Simulation summary

Si(110) covered with adsorbed hydrogen, reaction Ga(CH3)3(g) + H* → Ga(CH3)2* + CH4(g) (exchange with a surface group; the two bonds swap partners) at a surface Si atom, cell area 1.25 nm² by HSE06-D3(BJ)//r²SCAN+rVV10 with a ωB97M-V cluster correction (remark: not checked against measurements) => energy barrier relative to the adsorbed reactants 1.58 eV, TS energy relative to isolated reactants 1.12 eV, reverse barrier height measured from the adsorbed product state 2.07 eV, overall ΔE‡ including the desorption step (greatest rise from any state to any that follows it) 1.58 eV
α-cristobalite SiO2(101) with 4.9 single silanols per nm², reaction O-SiMe3* + N2O → O-SiMe2(OMe)* + N2 (oxidant's insertion; following O-H* + SiMe3(NMe2) → O-SiMe3* + HNMe2; the grafted Si is bonded to one O of the surface), 1.63 nm² cell by HSE06-D3(BJ)//r²SCAN+rVV10 (remark: not checked against measurements) => activation barrier relative to the adsorbed state 2.93 eV, ETS relative to separated reactants 2.64 eV, reverse reaction barrier relative to the adsorbed product state 5.91 eV, Ea,overall incl. desorption (largest energy increase from any state to a later one) 2.93 eV